Computed values

At the r2SCAN+rVV10 level, iodine-doped 2H-MoS2 (P63/mmc) at a doping level of 3.7×10²⁰ atoms/cm³ (1% S-site substitution) (bulk, neutral dopants in a periodic supercell, pristine r2SCAN+rVV10 lattice constants, 3m site symmetry) (remark: not checked against measurements) shows an average bond length around I of 2.757 Å, a shift of I away from its nominal lattice site of 0.44 Å, a supercell magnetic moment per dopant atom of 0.86 μ_B and a mean undoped-host bond length at the substitution site of 2.405 Å.